DFT results

When Cs2Rb3CuSb2 in R3m is calculated with HSE06, the density is 4.071 g/cm3, the average nearest-neighbor distance ⟨d<sub>NN</sub>⟩ is 3.310 Å, the cell length a is 6.321 Å, the unit cell dimension c is 29.33 Å, the average distance between Cs and its 8 nearest neighbours is 3.940 Å and the average distance between Rb and its 8 nearest neighbours is 3.900 Å.
We ran r2SCAN on Cs2AgCuBr5Cl in I4mm and found that its density is 4.629 g/cm3, its average nearest-neighbor distance ⟨d<sub>NN</sub>⟩ is 2.676 Å, its cell length a is 7.474 Å, its unit cell dimension c is 11.20 Å, its mean Br NN distance is 2.412 Å and its mean Cl NN distance is 2.409 Å.
When ZnCu<sub>4</sub>Ge in P-1 is calculated with PBEsol, the density is 8.711 g/cm3, the average nearest-neighbor distance ⟨d<sub>NN</sub>⟩ is 2.559 Å and the average distance between Ge and its 12 nearest neighbours is 2.614 Å.
When TiRu<sub>4</sub>Rh<sub>3</sub> in Pmm2 is calculated with PBEsol, the density is 11.59 g/cm3, the average nearest-neighbor distance ⟨d<sub>NN</sub>⟩ is 2.645 Å, the cell length a is 2.725 Å, the b-axis length is 4.277 Å, the unit cell dimension c is 9.350 Å and the average distance between Ru and its 12 nearest neighbours is 2.681 Å.